Crystal  Symmetry  Method  Remark  Electron effective mass [m_e]
LaLuNb2O8  I-4  LDA  doubtful  2.07
HfAuIn  F-43m  HSE06  -  0.31
Y2ScGaN4  R3m  r2SCAN  -  0.33
CsZnAs  P-6m2  rMGGAC  -  0.18
ScVO4  C2/m  PBEsol  -  1.56
NaBaHgSb  F-43m  mTASK  doubtful  0.24
K2Na2Mg3ZnP4  Fmm2  HSE06  -  0.21
SrPbLaTaO6  Cm  OFR2  -  0.90
BaSrAl4S4Se4  C222  rMGGAC  doubtful  0.72
KLiSnS2  C2/m  MN15-L  -  0.35
Mg2CdZn3S6  P3m1  PBEsol  -  0.24
CsRb2Na3As2  R-3m  PBEsol  doubtful: the gap is so narrow that the bands may be inverted  0.07